perovskite cell of 8 SrZrO$_{3}$ units with 2 of its zirconium atoms replaced by hafnium, constant-strain, single-domain values at 0 K for one stress-free quasirandom P21/m structure, pseudocubic axes ordered a ≤ b ≤ c by PBEsol (remark: the same calculation in r2SCAN+rVV10 missed its lab check; its force constants are noisier than usual) → static relative permittivity ε$_{r}$ (lowest principal value) 33.4, median eigenvalue of the static permittivity tensor ε$_{s}$ 36.9, ε$_{static}$ (largest eigenvalue) 37.4
perovskite CaTiO$_{3}$ with 1 In and 1 Ta both substituting for Ti per 8 formula units, stress-free P1 cell, most stable ordering found, pseudocubic frame with a ≤ b ≤ c, single-domain state at 0 K, strain held fixed by PBEsol (remark: the same calculation in r2SCAN+rVV10 missed its lab check; the cell is polar, so this may be a frozen ferroelectric's response; r2SCAN+rVV10 overestimates undoped CaTiO3's permittivity) → static relative permittivity ε$_{r}$ (lowest principal value) 80.5, median eigenvalue of the static permittivity tensor ε$_{s}$ 92.0, ε$_{static}$ (largest eigenvalue) 180
perovskite SrZrO3 with 6 Hf for Zr in 8 formula units, one quasi-random cell, stress-free, space group P21/m, pseudocubic axes a ≤ b ≤ c, single domain at 0 K and fixed strain by PBEsol (remark: the same calculation in r2SCAN+rVV10 missed its lab check) → static relative permittivity ε$_{r}$ (lowest principal value) 29.0, median eigenvalue of the static permittivity tensor ε$_{s}$ 32.5, ε$_{static}$ (largest eigenvalue) 33.3
anatase-phase TiO$_{2}$ in which 1 In and 1 Ta replace Ti atoms in a cell of 16 formula units, lowest-energy arrangement found, stress-free, space group Pm, axes of the ideal anatase cell with a ≤ b, single domain at 0 K, clamped strain by PBEsol (remark: the same calculation in r2SCAN+rVV10 missed its lab check; functionals disagree on whether it's polar; the cell is polar, so this may be a frozen ferroelectric's response) → static relative permittivity ε$_{r}$ (lowest principal value) 26.2, median eigenvalue of the static permittivity tensor ε$_{s}$ 69.8, ε$_{static}$ (largest eigenvalue) 75.8
coherent, periodic multilayer of rock-salt-type SrO and BaO with layers parallel to (111), 2/2 cation-plane sequence, zero-stress R-3m monodomain, pseudocubic convention a ≤ b ≤ c, fixed-strain response at 0 K by r²SCAN+rVV10 with PBEsol's Born charges and ε∞ (remark: not checked against measurements) → static relative permittivity ε$_{r}$ (lowest principal value) 27.4, median eigenvalue of the static permittivity tensor ε$_{s}$ 30.0, ε$_{static}$ (largest eigenvalue) 30.0
Y/V co-substituted anatase TiO$_{2}$ with 1 Y and 1 V on the Ti sublattice per 16 f.u., most stable configuration found, cell and ions fully relaxed, P1 symmetry, ideal anatase axes (a ≤ b), single-domain response at fixed strain, T = 0 K by PBEsol (remark: the same calculation in r2SCAN+rVV10 missed its lab check; the cell is polar, so this may be a frozen ferroelectric's response) → static relative permittivity ε$_{r}$ (lowest principal value) 27.0, median eigenvalue of the static permittivity tensor ε$_{s}$ 49.5, ε$_{static}$ (largest eigenvalue) 60.8